Simulation summary

RuO2 (P42/mnm), neutral Ru vacancy, 24-atom cell, Ru-rich by GGA-PBEsol => formation energy 2.9 eV
Cd1 Pb1 Ti2 (I4/mmm), neutral native Cd interstitial, 32 atoms per supercell, pure elements as reference by SevenNet-l3i5 (machine-learned potential) => formation energy 3.2 eV
Ca1 F4 Zn1 (I41/a), neutral vacancy on the Ca sublattice, 24 atoms per supercell, pure elements as reference by GGA-PBEsol (remark: doubtful: it includes the strain energy of another functional's geometry) => formation energy 13.3 eV
Ge2 Sb1 Sc1 Te5 (P3m1), neutral vacancy on the Sb sublattice, 36 atoms per supercell, pure elements as reference by rVV10 => formation energy 1.1 eV